Simulation summary

ordered LaIn₀.₁₂₅Al₀.₈₇₅O₃(211) surface (Pm3̄m)
functional: r2SCAN
surface energy γ: 1.6 J m⁻²

GaP(331) surface
functional: r2SCAN
remark: may be polar
surface energy γ: 1.2 J m⁻²
expt.: GaP (F-43m): surface energy 2.6 J/m² (single crystal, (100) face, indentation bend fracture)

RbGdCdSe₃(010) surface (Cmcm)
functional: r²SCAN+rVV10
surface energy γ: 0.3 J m⁻²

Pt₂BiSb(112̄0) surface (P6̄m2)
functional: r²SCAN+rVV10
surface energy γ: 0.9 J m⁻²

Heusler Fe₂CrAl(100) surface
functional: r2SCAN
surface energy γ: 2.5 J m⁻²

Mg₁₆Cd₇SnTe₈Se₁₆(010) surface (Pm)
functional: r2SCAN
surface energy γ: 0.3 J m⁻²

L21 ScNi₂Ga(331) surface, spin-restricted
functional: r²SCAN+rVV10
surface energy γ: 1.9 J m⁻²

L10 CrPt(101) surface
functional: r2SCAN
surface energy γ: 2.1 J m⁻²